DFT results

r2SCAN run on an O vacancy near the interface of amorphous SiO2 on amorphous InGaZnO4, 4.3 Å into the amorphous InGaZnO4 from interface 2, at a site bonded to 4 Zn (remark: one site in one model; one charge is only metastable; the glass itself may hold the carrier; a nearby site is lower; a lower state of another sort isn't counted; includes a wider rearrangement of the stack; not converged with the cell's size; a lower structure may be missing; the same calculation in HSE06 missed its lab check) finished: defect level (+2/0) above EV of a-InGaZnO4 = 1.74 eV
r2SCAN run on near-interfacial V_O defect with one S atom added, a-Al2O3 on a-InGaZnO4, 0.7 Å into the amorphous InGaZnO4 from interface 2 (remark: one site in one model; a metastable level in HSE06; the glass itself may hold the carrier; the same calculation in HSE06 missed its lab check) finished: defect level (+1/0) above EV of a-InGaZnO4 = 0.29 eV